First-principles data

Pt2SnSb3 (space group Pm) | PBEsol | energy of formation -0.48 eV per atom
BaRh4Sn6 (space group I-42m), (001) surface, film 4.8 angstroms in thickness | HSE12s | density of states within about 0.2 eV of the Fermi level 0.474 states/eV per atom
ScHfZn2 (space group Fm-3m), (110) surface, film 6.9 angstroms in thickness | r2SCAN+SOC (remark: doubtful: it includes the strain energy of another functional's geometry) | surface energy 1.62 J/m²
Ta3CrSe8 (space group P-6m2), neutral Se vacancy (site 4 of 4), 36-atom cell | PBEsol+DMFT (remark: not the ground state) | largest lasting moment of a d shell in the paramagnet 2.567 μB | largest instantaneous moment of a d shell 3.013 μB
RbSrCl3 (space group Pnma), (100) surface, film 7.9 angstroms in thickness | HISS | calculated band gap 6.49 eV
ordered Mg0.5Cd0.5S0.25Te0.75 (space group Cm) | r2SCAN+D4 | calculated smallest direct gap 1.768 eV
BaN3Cl (space group P2_1/m) | HSE06 | median energy of the optical transitions 9.655 eV
Sc2O (space group I4_1/amd), (101) surface, film 11.9 angstroms in thickness | HSE12s (remark: doubtful: it includes the strain energy of another functional's geometry) | surface energy 1.73 J/m²
Rb2SbF5 (space group Cmcm), (001) surface, film 10.2 angstroms in thickness | r²SCAN | mean distance to the nearest neighbour 2.242 Å | distance between the film's outermost nuclei 9.166 Å | shortest distance between two atoms 1.965 Å
RbRuF6 (space group R-3m) | HSE06 | largest spin moment on one atom 1.897 μB
hexagonal YInO3 (space group P6_3cm), Hf_Y (site 2 of 2), on 1 of 6 sublattice sites | MACE-MPA-0 (machine-learned potential) (remark: doubtful) | substitution energy -0.14 eV
YRh4CuGa2 (space group P4/mmm), Va_Y^{0}, 32-atom simulation cell | r²SCAN | density of states within about 0.4 eV of the Fermi level 0.633 states/eV per atom
SiWO5 (space group C2/c), In substituting for Si, 1 in 4 | PBEsol | calculated widest gap near the Fermi level 2.626 eV | calculated gap between filled and empty levels 0.000 eV
Ga3As2Sb (space group P31m), (10-10) surface, film 12.3 angstroms in thickness | HSE06 | electron affinity 3.67 eV
BaFe2P2O8 (space group R-3) | PBEsol | energy of formation -2.19 eV per atom
KBaSb (space group P6_3/mmc) | HSE06 | calculated smallest direct gap 0.977 eV
Zn2WO4 (space group C2/c), Ag_Zn, on 1 of 8 sublattice sites | SCAN (remark: doubtful: it includes the strain energy of another functional's geometry) | substitution energy 1.14 eV
Hf4SnC2As (space group P-6m2), Sn_i^{0}, 32-atom cell, chemical potentials of the pure elements | r²SCAN | defect formation energy 5.84 eV
Ti3NbNiCu3 (space group Pmm2) | SevenNet-0 (machine-learned potential) | volume 14.4 Å³ per atom
ordered Sc0.4Ga0.2Al0.4N (space group R3m), Va_Al^{0} (site 1 of 2), 40-atom simulation cell | r²SCAN | mean outward shift of the defect site's first shell of neighbours 0.116 Å | largest shift of a host atom 0.130 Å
CaLa4Y (space group P4/mmm), (101) surface, film 10.7 angstroms in thickness | HSE06 | density of states within about 0.2 eV of the Fermi level 1.160 states/eV per atom
Y3N2 (space group R-3m), C_i^{0}, 35-atom simulation cell | HSE12s | density of states within about 0.4 eV of the Fermi level 0.425 states/eV per atom
MnCo (space group Pmma) | MEAM (force field) | volume 11.4 Å³ per atom
NaHCl2 (space group Pnnm) | HSE06 | lattice constant a 5.887 Å | lattice constant b 6.944 Å | lattice constant c 4.208 Å | density 1.832 g/cm³ | mean distance to the nearest neighbour 1.872 Å | mean distance from Cl to its nearest neighbour 1.549 Å